the aqueous half-reaction [VOCl2(OH)(H2O)]⁻ + H2O + H⁺ + e⁻ → [VCl2(OH)2(H2O)2]⁻ was studied in r2SCAN-D4/SMD//B3LYP-D4 with 12 explicit outer waters (remark: the method's mean absolute error on like measurements is 0.30 V), where its E⁰ vs. standard hydrogen electrode equals 0.12 V.
Zr on Si's site next to interstitial K in α-quartz SiO2 [P3221] (charge 0, spin 1/2, about C1 symmetry) was studied in DD-PBE0 on HSE06 geometries (remark: this charge is never the stable one), where its total net spin on potassium atoms equals 0.01 electrons, its total net spin on oxygen atoms equals 0.26 electrons, its total net spin on silicon atoms equals 0.01 electrons and its total net spin on zirconium atoms equals 0.72 electrons.
Within r2SCAN+rVV10, one Hf adatom at the A step of Ir(111), the step with a square microfacet (remark: this method missed its lab check on metal adatoms) is found to have an adatom adsorption energy at the lower step edge, referenced to the isolated atom (negative if bound) of -9.753 eV.
The (N_C + V_Si) complex in 3C-silicon carbide (3C polytype, charge -1, spin 1, about C3v symmetry, nucleus: C with 4 Si at 1.87 to 1.91 Å, 2.97 Å from the atom with the most spin, mean of 3 alike) was studied in PBEsol on HSE06 geometries, where its carbon-13 contact hyperfine coupling equals 5.45 MHz, its dipolar part of the ¹³C hyperfine interaction, (A∥ − A_iso)/2 equals 1.52 MHz and its net unpaired spin inside the atomic Voronoi polyhedron equals 0.028 electrons.
A surface O atom (bonded to 3 Hf, and to Mg of the adsorbate; 0.6 Å below the adsorbate-free surface's top heavy atom; one of 2 alike) beside intact adsorbed MgCp2 on clean monoclinic HfO2(-111) slab (coverage 0.76 per nm²) was studied in r2SCAN on r2SCAN+rVV10 geometries (remark: partly dissociated, with a bond stretched by over 18%), where its Bader atomic charge q(O) in the electronic ground state equals -1.41 e, its Q_Bader of O (final state, incl. core-hole charge) equals -0.85 e and its range of initial-state O 1s core-level shifts among like atoms (max − min) equals 0.33 eV.
Within rev-vdW-DF2, the band of the Sn-H stretch of SnH bonded to three Si (one mode per cell) at the reacting site after the step AsH3(g) → AsH2* + H* (at the two atoms of one dimer (bare Si and bare Sn)) on bare Si(001) slab with the (2×1) reconstruction (2.4 nm² cell) (remark: the product may have lower forms) is found to have a d_avg of the bonds involved in the stretching mode of 1.732 Å.
The (B_Ge + S_Ge) complex in germanium-I (at the measured lattice, charge +1, C3v symmetry, atom: the defect's S, with 3 Ge as neighbours) was studied in r²SCAN, where its on-site IFC along the stiffest principal axis (rest of the lattice fixed) equals 6.85 eV/Å², its second-largest eigenvalue of the single-atom Hessian (all other atoms frozen) equals 6.85 eV/Å² and its smallest eigenvalue of the on-site force-constant matrix with all other atoms held fixed equals 4.05 eV/Å².
a shorted capacitor of polar (Pca21) Hf0.5Zr0.5O2 (111) between Rh(111) electrodes (6 cation planes thick, ordered alloy, fcc Rh strained to fit the film, abrupt single-domain model, polarization counted from cubic fluorite, with 1/2 O removed and 1/2 N added for each outermost cation at its top interface, polarized toward the top interface) was studied in r2SCAN+rVV10 (remark: not checked against measurements; includes any change in the interface's reconstruction), where its energy change from the stoichiometric interface (relative to O2 and N2 at 0 K, uncorrected) equals 2.42 eV per O replaced.
Within PBEsol on r2SCAN geometries, La diffusion via vacancies in dinickel silicide [Pnma, No. 62] (on Ni's site, paired with a vacancy of Ni, axes b < a < c) (remark: not checked against measurements; the host rearranges differently round the pair and the lone vacancy; in the lowest pair an atom of Si has filled the Ni vacancy and left its own site empty) is found to have a solute–vacancy binding enthalpy at 0 K (positive when the pair is bound) of 1.64 eV.
Within r2SCAN + harmonic transition-state theory, an O vacancy near the interface of HfO2/SiO2 on the Si(110) substrate (1.5 Å into the amorphous HfO2 from interface 2, the first interface of SiO2 with HfO2, total charge +1, reaction: H in the O vacancy → the vacancy + H on a nearby anion) (remark: one path at one site in one model; only H's modes are counted; no tunnelling; not checked against measurements) is found to have a KIE (kH/kD) of the forward reaction at 125 °C of 1.9, a KIE (kH/kD) of the forward reaction at 400 °C of 1.6, a kinetic isotope effect on the reverse rate constant, kH/kD, at 125 °C of 3.7 and a kinetic isotope effect on the reverse rate constant, kH/kD, at 400 °C of 2.3.
SiH2Cl2 adsorbed on hydroxylated α-Al2O3(0001), with 5.1 terminal OH and 5.1 bridging OH per nm² (coverage 0.73 per nm², intact) was studied in r2SCAN+rVV10 (remark: at best metastable, as a reacted form is lower in r2SCAN+rVV10), where its Bader charge on the adsorbate (net, positive for electron loss) equals 0.05 e and its adsorption-induced change in vacuum level, ΔE_vac equals 0.24 eV.
Within GGA-PBEsol, the band of the Mo-O stretch of O bonded to Mo and two Ti (one mode per cell) at the reacting site after the step MoO2Cl2 → MoO2Cl* + Cl* on clean anatase TiO2(101) (1.2 nm² cell) (remark: not checked against measurements; the product may have lower forms; rough, from few k-points) is found to have an integrated IR absorption intensity per cell, summed over both in-plane polarisations of 520 km/mol.
Within r2SCAN+rVV10, B2H6 adsorbed on bare In0.5Ga0.5As(110) (coverage 0.69 per nm², intact) (remark: the alloy is an ordered stand-in) is found to have an energy cost of deforming the surface to its adsorbed geometry of 0.01 eV, a ΔE_def of the adsorbate of 0.01 eV, an interaction energy between the deformed adsorbate and the deformed surface of -0.36 eV and a change in nonlocal dispersion energy on adsorption of -0.18 eV.
Within G₀W₀@r2SCAN + r2SCAN relaxation energies, K_Ga in luzonite AlGa3As4 (an ordered alloy) (remark: not converged with the cell's size; not checked against measurements) is found to have a (-/2-) level relative to the valence band maximum of 0.97 eV.
An O atom (neighbours Zn at 1.90 Å (which has 4 O), Zn at 1.95 Å (4 O), In at 2.08 Å (5 O), Zn at 2.15 Å (3 O); 3.63 Å from the defect) at an O vacancy with one H 4.3 Å away (charge +1; as H on metal; the missing O was bonded to 2 In and 1 Ga; the metals nearest to the vacant site are Ga at 1.9 Å, In at 2.4 Å, In at 2.9 Å, Zn at 3.3 Å and Zn at 4.0 Å) in low-density a-InGaZnO4 (ρ = 4.75 g/cm³) was studied in LAK ΔSCF on r2SCAN geometries (remark: not checked against measurements; a learned potential made the glass; without the cell's charged background, about 0.2 eV higher per unit of positive charge), where its O 1s XPS binding energy shift vs. the mean over O atoms in the defect-free film equals -0.23 eV.
Within r²SCAN, one impact of a neutral 15 eV Ar atom on Cu(111) loaded with 9.1 Cl per nm², starting from the bare surface (incident along the normal, on a line that passes 0.84 Å from Cl 1.6 Å above the top and 0.17 Å from Cu 0.4 Å below the top, slab at 0 K) (remark: not checked against measurements; the adsorbed layer starts crowded, so much of this may come from its strain's release; a longer run might end differently; one trajectory, not a mean) is found to have a permanent energy change of the relaxed substrate and any sputtered or scattered species at rest, referenced to the unbombarded substrate and free projectile of -2.06 eV.
Within PW6B95-D3(BJ)//ωB97X-D3(BJ), gaseous Rh(CH3)3F3 (remark: a species has a lower, rearranged form) is found to have an energy of the quartet relative to the doublet of 78.9 kJ/mol.
the gas-phase silylation Ni(Me-amd)2 + SiH4 → Ni(Me-amd)(SiH3) + HMe-amd (HMe-amd: N,N'-dimethylacetamidine, Me-amd: N,N'-dimethylacetamidinate) was studied in r2SCAN-D4//ωB97X-D3(BJ) (remark: not checked against measurements; the saddle lies below the separated products), where its TS enthalpy relative to isolated reactants (triplet surface, T = 298 K) equals 71.2 kJ/mol.
the elementary step CH3CH2OH* + O* ⟶ CH3CH2O* + OH* on O-precovered Ru(0001) at 9.8 O per nm² (1.02 nm² cell) was studied in harmonic transition-state theory on RPBE//rev-vdW-DF2 (remark: a lower minimum lies just before the saddle), where its log10 of the forward reaction rate per site in s⁻¹ at unit coverages and 200 °C equals 8.9, its log10 of the forward reaction rate per site in s⁻¹ at unit coverages and 300 °C equals 9.5 and its log10 of the forward reaction rate per site in s⁻¹ at unit coverages and 400 °C equals 10.0.
An ordered monolayer of the carboxylic acid C9H18O2 (R-COOH → RCOO* + ½ H2, R = octyl) on bare (0001)-oriented rhenium surface (3.81 molecules per nm², 1 per cell) was studied in optB88-vdW on rev-vdW-DF2 geometries (remark: not checked against measurements; noisy by about 0.05 eV), where its work function of the bare surface equals 5.27 eV.
An In atom (bonded to 6 O; 3.56 Å from the defect) at an O vacancy holding one H (charge -1; as H on metal; the missing O was bonded to 4 Zn; nearest metals Zn at 1.8 Å, Zn at 1.8 Å, Zn at 2.0 Å, Zn at 2.1 Å and Zn at 2.9 Å) in amorphous oxide of In and Zn in the atomic ratio 1:2 was studied in LAK on r2SCAN geometries (remark: such values missed their lab check, which had only other elements; a learned potential made the glass; it may ionize in a larger cell; metals trap two of the electrons, and in HSE06 such forms are almost never as stable as charge +1), where its ¹¹⁵In quadrupolar coupling constant C_Q equals 219 MHz.
Within r²SCAN, an O atom (bonded to 1 In, 1 Ga and 2 Zn at 1.90 to 2.18 Å) in a-InGaZnO (In:Ga:Zn = 5:1:6) (defect-free, quenched sample 5) (remark: such values missed their lab check; a learned potential made the glass) is found to have a ¹⁷O quadrupolar coupling constant C_Q of 2.68 MHz and an electric field gradient asymmetry parameter of 0.10.
Within harmonic transition-state theory on RPBE//rev-vdW-DF2, the reaction Al(Me-amd)(CH3)* → Al(Me-amd)* + CH3* on Al-terminated Ni2Al3(10-11) (Me-amd: N,N'-dimethylacetamidinate) (remark: the saddle has no imaginary mode on a rigid slab) is found to have a lg(k_fwd/s⁻¹) at 200 °C of -6.0, a lg(k_fwd/s⁻¹) at 300 °C of -2.9, a lg(k_fwd/s⁻¹) at 400 °C of -0.7 and a log10 of the backward rate constant in site⁻¹ s⁻¹ at 300 °C and unit coverages of 1.1.
Al:MgZnO2 (Pmc2₁) at [Al] = 6.6×10²⁰ cm⁻³, i.e. 3.12% of the Mg sites (ordered alloy, periodic array of neutral dopants, at the undoped r2SCAN lattice) was studied in r²SCAN (remark: the same calculation in HSE06 missed its lab check), where its change in the electron optical mass on including SOC (rigid bands of the undoped host filled with as many electrons) equals 0.0 %.
Within r2SCAN+rVV10, the reaction Zr* + 4 F* + SiH4(g) → Zr vacancy + ZrHF3(g) + SiH3F(g) at a top Zr atom (originally bonded to 6 F; already out on the surface, 6.4 Å from its lattice site) on fluorinated monoclinic ZrO2(-111), with 18.0 F per nm² (in a rebuilt form of the surface, 1.33 nm² cell) (remark: this method missed its lab check on which materials etch; the surface has many rebuilt forms, and lower ones may exist; the surface is metastable, as it has a lower form) is found to have an energy of the overall reaction per atom removed of 3.62 eV.
A Si dangling bond (backed by two Si and one Ge, a centre of the Pb family) with added OH near the interface of SiO2 on Si0.5Ge0.5(001) strained to Si (0.9 Å into the Si0.5Ge0.5 from interface 1) was studied in HSE06 (remark: one site in one model; the site was built around H, so may be tight; a lower structure may be missing; includes a wider rearrangement of the stack; not checked against measurements), where its passivation reaction energy (exothermic negative), exchanging atoms with O2 and H2 gas molecules, Fermi level at mid-gap of Si0.5Ge0.5 equals -4.38 eV and its reaction energy of passivation by H2O with 1/2 H2 released (negative if exothermic), EF at mid-gap of Si0.5Ge0.5 equals -1.77 eV.
a shorted capacitor of polar (Pca21) Hf0.5Zr0.5O2 (001) between W(110) electrodes (8 cation planes thick, ordered alloy, bcc W strained to fit the film, abrupt single-domain model, polarization counted from cubic fluorite, polarized from bottom to top, with one added H atom between cation planes 7 and 8 from the bottom, one per 79 Å², neutral cell, planes counted from the interface that the polarization points away from) was studied in r2SCAN+rVV10 (remark: not checked against measurements), where its DOS at the Fermi level in cation layer 7 equals 0.0079 per eV per cation and its DOS at the Fermi level in cation layer 8 equals 0.20 per eV per cation.
Hf-substituted GaAs (F-43m, 3.12% Hf occupancy on the Ga site, 6.9×10²⁰ cm⁻³) (periodic array of neutral dopants, at the undoped r2SCAN lattice) was studied in r²SCAN (remark: rough, as the carriers share unlike valleys), where its direction-averaged linear strain of the lattice at zero stress equals 0.307 % and its linear lattice dilation per unit dopant density equals 4.48 Å^3.
the second transition state in the aqueous cleavage of the Si-O bond of SiF-O at a corner of the cube Si8O12, whose other corners bear H (a cluster model of SiO2) by HF with H3O⁺ (3 further explicit waters, etchant at 1 mol/L, its parts already together, associative path; at this point: Si-O breaks and H transfer) was studied in ωB97M-V/SMD//B3LYP-D4, where its Si-O WBO (bond to leaving group) equals 0.42, its q_IAO(central Si) equals 1.98 e and its IAO charge q(O) of the leaving atom equals -0.91 e.
Within HSE06, the (Be_Al + C_N) complex in wurtzite aluminum nitride [P63mc, No. 186] (charge +1, spin 1/2, about Cs symmetry, nucleus: Al with 4 N at 1.87 to 2.02 Å, 3.0 Å from the atom with the most spin, mean of 2 alike) (remark: this charge is never the stable one; the isotropic part lacks core polarization) is found to have a smallest-magnitude principal value of the ²⁷Al hyperfine tensor of 27.2 MHz, a principal ²⁷Al hyperfine coupling of second-largest magnitude of 27.9 MHz and a largest-magnitude principal value of the ²⁷Al hyperfine tensor of 38.9 MHz.
A Zn atom (bonded to 4 O; 3.96 Å from the defect) at an O vacancy (charge +2; the missing O was bonded to 4 In; nearest metals In at 1.7 Å, In at 2.5 Å, In at 2.7 Å, In at 2.7 Å and Zn at 3.5 Å) in amorphous oxide of In and Zn in the atomic ratio 1:1 was studied in LAK on r2SCAN geometries (remark: such values missed their lab check; a learned potential made the glass; the structure isn't a minimum in HSE06), where its zinc-67 quadrupolar coupling C_Q equals -17.6 MHz.
Within LAK on r2SCAN geometries, an O atom (bonded to 1 Ga and 2 Zn; 3.36 Å from the defect) at interstitial H (charge +1; as a hydroxyl; nearest metals Ga at 2.4 Å, Zn at 2.6 Å, Ga at 3.2 Å, Zn at 3.4 Å and Zn at 3.6 Å) in amorphous oxide of Ga and Zn in the atomic ratio 1:1 (remark: such values missed their lab check; a learned potential made the glass; includes a lasting rearrangement of the glass) is found to have a ¹⁷O quadrupolar coupling constant C_Q of 4.08 MHz.